Simulation summary

orthorhombic V$_{3}$C$_{2}$N (Immm) (+1% biaxial strain in the (001) plane) was studied in PBEsol, where its calculated energy band gap equals 0.0 eV.
rhombohedral RbAlSbH (R3m) was studied in PBEsol, where its volume equals 27 Å3/atom.
Within r²SCAN, trigonal Hg$_{2}$Zn$_{4}$Se$_{3}$Te$_{3}$ (P3m1) (remark: doubtful) is found to have an isotropic average of the lattice thermal conductivity tensor at room temperature of 1.319 W/m-K, a lattice contribution to the thermal conductivity normal to the c axis at room temperature of 1.665 W/m-K, a phonon thermal conductivity along the c-axis at room temperature of 0.627 W/m-K and an average lattice thermal conductivity of the isotopically pure crystal at room temperature of 1.336 W/m-K.
ScTaTi2P2 (I4mm) was studied in PET-MAD-S 1.6 (machine-learned potential) (remark: without LO-TO splitting), where its ω$_{max}$(Γ) equals 392 cm-1.
Within PET-OMat-S (machine-learned potential), tetragonal RhAl$_{7}$ (P4/mmm) (remark: without LO-TO splitting) is found to have an ω$_{max}$(Γ) of 347 cm-1.
KNaSnF6 (P312) (on the lattice of KNaTiF6) was studied in r²SCAN, where its average nearest-neighbor distance equals 2.073 Å and its average Sn-site bond length (6 nearest neighbors) equals 1.972 Å.
Within PET-MAD-S 1.6 (machine-learned potential), trigonal RuIr$_{2}$Si$_{2}$ (P$\bar{3}$m1) is found to have a Hill shear modulus of 94.74 GPa, a Young's modulus E in the Hill approximation of 247.4 GPa, a C$_{11}$ of 353.0 GPa, a C$_{12}$ of 136.9 GPa, a C$_{13}$ of 169.8 GPa and a C$_{33}$ of 260.2 GPa.
InAl3AsBi3 (Amm2) (on the lattice of InAl3AsSb3) was studied in HISS+SOC (remark: doubtful: the gap is so narrow that the bands may be crossed or inverted), where its calculated energy band gap equals 0.1 eV.